Computed values

AgNb0.5Ta0.5O3/potassium niobate heterojunction (substrate: SrTiO3(001)) / a dielectric-dependent hybrid + SOC (remark: this method failed a lab check: barrier for electrons) / conduction-band offset (KNbO3 minus AgNb0.5Ta0.5O3) -0.390 eV